Computed values

| compound | space group | functional | net spin moment [μ_B/atom] |
|---|---|---|---|
| Y3Fe13Si2 | No. 191 | DFT-PBE | 1.37 |